DFT results

[r2SCAN ΔSCF on r2SCAN+rVV10 geometries] α-cristobalite SiO2(101) surface with 4.9 OCH3 groups per nm², surface C atom (bonded to 3 H, and to Cl of the adsorbate; 0.4 Å above the adsorbate-free surface's top heavy atom) beside reacted BCl3 (split into BCl2 (on O) and CH3Cl (with CH3 from the slab, with no bond to the surface)), adsorbed at a surface density of 0.61 × 10¹⁴ per cm² (remark: its lab check passed, but had no case like this; other products may be lower): C 1s BE (vs. E_vac of the adsorbate-free surface, one-point calibration to experiment) = 290.79 eV
[r2SCAN ΔSCF on r2SCAN+rVV10 geometries] aminated monoclinic HfO2(001) slab with 3.8 NH2 and 3.8 OH per nm², both in bridge sites, C atom (in C8H25N4Sn; bonded to 3 H and N; 1.7 Å above the adsorbate-free surface's top heavy atom; one of 6 alike) of reacted Sn(NMe2)4 (turned into C8H25N4Sn (with H from the slab, on Hf and N)), adsorbed at a surface density of 0.95 × 10¹⁴ per cm² (remark: its lab check passed, but had no case like this; the surface is metastable, as it has a lower form; other products may be lower): C 1s BE (vs. E_vac of the adsorbate-free surface, one-point calibration to experiment) = 289.62 eV